First-principles data

When a substitutional vanadium impurity at the B site in c-boron nitride (charge +1, spin 1/2, about D2d symmetry, nucleus: B with 4 N at 1.56 to 1.57 Å, 3.62 Å from the atom with the most spin, mean of 2 alike) is calculated with r2SCAN on HSE06 geometries (remark: in a test radical the isotropic part was over 25% off the all-electron value), the isotropic ¹¹B hyperfine coupling a is 0.06 MHz and the axial ¹¹B hyperfine coupling b (A∥ = a + 2b) is 0.53 MHz.
We ran r2SCAN on HSE06 geometries on B on Al's site next to Ge on Al's site in wurtzite AlN (space group P63mc) (charge 0, spin 1/2, about C1 symmetry, nucleus: B with 4 N at 1.58 to 1.69 Å, part of the defect, 3.14 Å from the atom with the most spin) (remark: this charge is never the stable one; in a test radical the isotropic part was over 25% off the all-electron value) and found that its isotropic ¹¹B hyperfine coupling a is 26.5 MHz and its axial ¹¹B hyperfine coupling b (A∥ = a + 2b) is 2.91 MHz.
We ran DD-PBE0 on HSE06 geometries on a complex of a substitutional B impurity at the Si site and a substitutional Al impurity at the Si site in zircon-type hafnium silicate (charge -1, spin 1/2, about Cs symmetry, nucleus: B with 4 O at 1.45 to 1.62 Å, part of the defect, 1.62 Å from the atom with the most spin) and found that its isotropic ¹¹B hyperfine coupling a is -13.8 MHz, its axial ¹¹B hyperfine coupling b (A∥ = a + 2b) is 2.96 MHz, its quadrupole coupling eQVzz/h of ¹¹B is 1.71 MHz and its net spin on the atom (in its Voronoi cell) is -0.014 electrons.
When a complex of a substitutional Mn impurity at the Ga site and a substitutional B impurity at the Ga site in wurtzite gallium nitride (charge +2, spin 1, about Cs symmetry, nucleus: B with 3 N at 1.53 Å, part of the defect, 3.64 Å from the atom with the most spin) is calculated with r2SCAN on HSE06 geometries (remark: in a test radical the isotropic part was over 25% off the all-electron value), the isotropic ¹¹B hyperfine coupling a is -0.10 MHz and the axial ¹¹B hyperfine coupling b (A∥ = a + 2b) is 0.53 MHz.
When Al on Si's site next to B on C's site in 4H-SiC (space group P63mc) (4H polytype, charge +1, spin 1/2, on the hexagonal site of Si and the quasi-cubic site of C, about Cs symmetry, nucleus: B with 3 Si at 1.93 to 1.96 Å and 1 Al at 2.38 Å, part of the defect and with the most spin) is calculated with DD-PBE0 on HSE06 geometries (remark: this charge is never the stable one; probably depends on the cell's size), the isotropic ¹¹B hyperfine coupling a is 3.48 MHz, the axial ¹¹B hyperfine coupling b (A∥ = a + 2b) is 11.9 MHz, the quadrupole coupling eQVzz/h of ¹¹B is 4.69 MHz and the net spin on the atom (in its Voronoi cell) is 0.148 electrons.
When B on Ga's site next to Ga on As's site in zinc-blende GaAs (space group F-43m) (charge -1, spin 1/2, about Cs symmetry, nucleus: B with 1 Ga at 2.12 Å and 3 As at 2.15 Å, part of the defect, 2.12 Å from the atom with the most spin) is calculated with HSE06 (remark: in a test radical the isotropic part was over 25% off the all-electron value), the isotropic ¹¹B hyperfine coupling a is -9.61 MHz and the axial ¹¹B hyperfine coupling b (A∥ = a + 2b) is -0.21 MHz.
When B on Mg's site next to Ti on Mg's site in MgO (space group Fm-3m) (charge -1, spin 1, about Cs symmetry, nucleus: B with 1 O at 1.35 Å, 1 Ti at 2.17 Å and 2 Mg at 2.51 Å, part of the defect, 2.17 Å from the atom with the most spin) is calculated with HSE06 (remark: in a test radical the isotropic part was over 25% off the all-electron value), the isotropic ¹¹B hyperfine coupling a is 101 MHz and the axial ¹¹B hyperfine coupling b (A∥ = a + 2b) is 13.9 MHz.
When a complex of a substitutional Ge impurity at the Si site and a substitutional B impurity at the Si site in β-silicon nitride (charge 0, spin 1/2, about Cs symmetry, nucleus: B with 4 N at 1.58 to 1.69 Å, part of the defect, 1.69 Å from the atom with the most spin) is calculated with DD-PBE0 on HSE06 geometries, the isotropic ¹¹B hyperfine coupling a is -14.8 MHz, the axial ¹¹B hyperfine coupling b (A∥ = a + 2b) is 1.82 MHz, the quadrupole coupling eQVzz/h of ¹¹B is 1.05 MHz and the net spin on the atom (in its Voronoi cell) is -0.012 electrons.